Simulation summary

alpha-Al2O3 (space group R-3c), interstitial Ta, net spin 0 μB at charge +3 and 1 μB at charge +2, in a metastable form at charge +2 by HSE06 + one-dimensional multiphonon theory (remark: one charge is never the lowest (negative U); it has rearranged away from the named sites; from an extrapolated curve; other routes probably dominate; such values missed their lab check badly, and real capture can be far faster) => direct multiphonon-emission cross section for conduction-band electron capture at 300 K, q = +3 1.8e-17 cm², direct multiphonon-emission cross section for conduction-band electron capture at 150 K, q = +3 1.8e-17 cm², direct multiphonon-emission cross section for conduction-band electron capture at 450 K, q = +3 3.5e-17 cm², electron trapping coefficient at 300 K via direct multiphonon emission, trap charge state +3 prior to capture 3.5e-10 cm³/s, apparent activation energy for thermally activated electron capture, from σn(T) near 300 K, capture at charge +3 0.03 eV
rutile titanium(IV) oxide (space group P42/mnm, #136), vanadium atom occupying a Ti lattice site, spin-polarized, total moment 1 μB at charge state 0 and 2 μB at charge state -1 by DD-r2SCAN + one-dimensional multiphonon theory with HSE06 coupling (remark: depends on the cell's size; from an extrapolated curve; such values missed their lab check badly, and real capture can be far faster) => direct multiphonon-emission cross section for conduction-band electron capture at 300 K, q = 0 6.8e-16 cm²